compound, space group, functional, remark, enthalpy of mixing ΔH_mix from the P4̄3m end members Sn₃Si₅ and Si₅C₃ [meV/atom]
SnSi₅C₂, P4̄2m, PET-OMat-S (machine-learned potential), doubtful: the cell and its end members may not have kept one structure, 244.3